Calculated properties

Calculations on Sb incorporated on the Te sublattice (Sb_Te) (5-fold site) in Cu5ZnS4Te2 (P3m1) (1 out of 6) with GGA-PBE yield a ΔE_sub of 0.29 eV.
With GGA-PBEsol, we obtain for Mg incorporated on the Ag sublattice (Mg_Ag) (site 4 of 4) in Ag9In2Sn (P2/m) (1 out of 18) a ΔE_sub of -0.43 eV.
Calculations on Zn incorporated on the Ga sublattice (Zn_Ga) (site 2 of 2) in Ga2Al3As5 (Cm) (1 out of 6) with r2SCAN meta-GGA (remark: doubtful) yield a ΔE_sub of 0.89 eV.
With GGA-PBE, we obtain for Sn incorporated on the In sublattice (Sn_In) in In2MnFeO6 (P-6m2) (1 out of 6) (remark: not the ground state) a ΔE_sub of 0.29 eV.
With DFT-LDA, we obtain for Ge incorporated on the Sb sublattice (Ge_Sb) in Au5Sb (R32) (1 out of 4) (remark: doubtful: it includes the strain energy of another functional's geometry) a ΔE_sub of -0.18 eV.
Calculations on Bi substituting for Sn (site 2 of 2) in TiSn2S3Se3 (P3m1) (1 in 8) with DFT-LDA (remark: doubtful: it includes the strain energy of another functional's geometry) yield a ΔE_sub of 1.20 eV.
With PBE+D3(BJ), we obtain for I incorporated on the S sublattice (I_S) in bulk Janus 2H-MoSSe (+1.5% (0001) epitaxial strain, dopant fraction 1/8) a ΔE_sub of 1.74 eV.
With GGA-PBEsol, we obtain for P incorporated on the N sublattice (P_N) (site 1 of 3) in Ti6CN5 (P-1) (1 out of 10) a ΔE_sub of 3.96 eV.
Calculations on Si incorporated on the N sublattice (Si_N) (next to 1 Ga and 3 In) in InGaN2 (P3m1) (at a (0001) biaxial strain of +0.75% (ordered structure's axes), site fraction 1/18) with MACE-MPA-0 (machine-learned potential) yield a ΔE_sub of 3.67 eV.
Calculations on Pb incorporated on the Ga sublattice (Pb_Ga) (site 1 of 2) in In2GaAs3 (P3m1) (1 out of 6) with GGA-PBE (remark: doubtful) yield a ΔE_sub of 0.82 eV.
Calculations on Sb substituting for Zr in Zr3Ge3N8 (R3) (1 in 6) with GGA-PBEsol yield a ΔE_sub of 5.25 eV.
Calculations on Pt incorporated on the Co sublattice (Pt_Co) in CoNiSi4 (R-3m) (1 out of 4) with PET-OMat-S (machine-learned potential) yield a ΔE_sub of 0.31 eV.
Calculations on Sb incorporated on the Ge sublattice (Sb_Ge) in PtPdGeSi (P2_1/m) (1 out of 8) with GGA-PBEsol yield a ΔE_sub of 0.76 eV.
Calculations on Cd substituting for Al (11-fold site) in Pt2Al3 (P-3m1) (under -0.8% of biaxial strain in the (0001) plane, 1 in 27) with SevenNet-0 (machine-learned potential) yield a ΔE_sub of 1.22 eV.
Calculations on As incorporated on the Si sublattice (As_Si) (site 1 of 8) in HfW2TiSi4 (Pm) (1 out of 16) with r2SCAN meta-GGA yield a ΔE_sub of 0.49 eV.
Calculations on Al incorporated on the Zn sublattice (Al_Zn) in Mg3Zn2O5 (R-3m) (1 out of 8) with r2SCAN meta-GGA yield a ΔE_sub of -1.17 eV.
With r2SCAN meta-GGA, we obtain for B incorporated on the C sublattice (B_C) (next to 6 Ti) in Ti7WC4 (R3m) (1 out of 8) a ΔE_sub of 1.37 eV.
Calculations on Ta incorporated on the Zr sublattice (Ta_Zr) (site 2 of 2) in Zr2GeSiO8 (I-4) (1 out of 4) with GGA-PBE yield a ΔE_sub of 3.45 eV.
Calculations on I incorporated on the Te sublattice (I_Te) (site 2 of 3) in W2SeTe3 (P3m1) (1 out of 12) with rev-vdW-DF2 yield a ΔE_sub of 0.98 eV.
With SCAN, we obtain for Ge incorporated on the Si sublattice (Ge_Si) (site 2 of 3) in SnSi3C4 (P3m1) (1 out of 12) (remark: doubtful: it includes the strain energy of another functional's geometry) a ΔE_sub of 1.31 eV.
Calculations on As incorporated on the Se sublattice (As_Se) (site 1 of 3) in In4Se3S (P3m1) (1 out of 12) with DFT-LDA (remark: doubtful: it includes the strain energy of another functional's geometry) yield a ΔE_sub of 1.53 eV.
Calculations on Bi incorporated on the Te sublattice (Bi_Te) in Ga4TeSeS2 (P3m1) (1 out of 4) with r2SCAN+D4 (remark: doubtful: it includes the strain energy of another functional's geometry) yield a ΔE_sub of 1.19 eV.
With GGA-PBEsol, we obtain for Cd incorporated on the Ga sublattice (Cd_Ga) in zinc-blende GaBi (F-43m) (1 out of 16) a ΔE_sub of 0.22 eV.
Calculations on Te incorporated on the Se sublattice (Te_Se) in HfSn2S5Se (P3m1) (1 out of 4) with r2SCAN+D3(BJ) yield a ΔE_sub of 0.84 eV.
With PBE+D3(BJ), we obtain for Cd substituting for Ga (site 1 of 2) in InGaAlP3 (P3m1) (1 in 6) (remark: doubtful: it includes the strain energy of another functional's geometry) a ΔE_sub of 1.33 eV.
With GGA-PBE, we obtain for Mn incorporated on the Ni sublattice (Mn_Ni) (site 5 of 5) in Pt3Ni5Si8 (Pm) (1 out of 10) a ΔE_sub of 0.14 eV.
With SevenNet-0 (machine-learned potential), we obtain for Sn incorporated on the Si sublattice (Sn_Si) in PdSi (P2_13) (1 out of 16) a ΔE_sub of 0.16 eV.
With DFT-LDA, we obtain for As substituting for S (site 1 of 3) in Sn4S3Se5 (Pm) (1 in 6) (remark: doubtful: it includes the strain energy of another functional's geometry) a ΔE_sub of 1.42 eV.
Calculations on Sb incorporated on the Pb sublattice (Sb_Pb) (site 2 of 2) in Pb3SnTe4 (P4/mmm) (1 out of 12) with PET-OMat-S (machine-learned potential) yield a ΔE_sub of 1.01 eV.
With r2SCAN meta-GGA, we obtain for Nb incorporated on the Ti sublattice (Nb_Ti) (3-fold site) in Ti3W3Al2C4 (P-3m1) (1 out of 12) (remark: doubtful: it includes the strain energy of another functional's geometry) a ΔE_sub of 0.98 eV.
With MACE-MPA-0 (machine-learned potential), we obtain for vanadium incorporated on the Mg sublattice in MgHg2STe2 (P3m1) (1 out of 4) a ΔE_sub of 1.83 eV.
Calculations on Se substituting for P (site 2 of 2) in Al4P3As (P-4m2) (under +1.5% of biaxial strain in the (001) plane, 1 in 12) with GGA-PBE yield a ΔE_sub of 0.59 eV.